Calculated properties

cubic CuNiSi (110) surface (#216), d_slab = 9.5 Å by revPBE => computed bandgap 0.00 eV
scacchite (MnCl2) (R-3m), sheet, 3 layers by LDA (remark: not the ground state) => E_vac − E_VBM 6.37 eV
PtSeTe (P-3m1) by GGA-PBE => density of states N(E) averaged over approximately EF ± 0.4 eV 0.388 states/eV per atom
trigonal Ge2SiC (11-20) surface (#156), d_slab = 7.1 Å by r²SCAN => computed smallest direct gap 0.306 eV
B2 RhSc (#221), V(Rh)× defect, 32 atoms per supercell by r2SCAN+D3(BJ)-ATM (remark: doubtful) => M_tot per cell 1.086 μ_B
CsKAgBiI4Br2 (I-4m2) by GGA-PBEsol => formation energy from the elements -1.06 eV/atom
trigonal Al2Ti4CN (10-10) surface (#164), d_slab = 13.1 Å by GGA-PBEsol => density of states N(E) averaged over approximately EF ± 0.2 eV 0.651 states/eV per atom
monoclinic AlGaO3 (#8) by GGA-PBEsol => mean atomic volume 10.0 A^3/atom